compound  space group  theory  EFG Vzz (Ca) [×10²¹ V/m²]  calcium electric field gradient (EFG) asymmetry parameter  absolute value of eQV_zz/h at the calcium nucleus [MHz]  maximum calcium nuclear quadrupole resonance (NQR) frequency [MHz]
Ca3MoO6  No. 148  r²SCAN  -1.89  0.22  1.87  0.398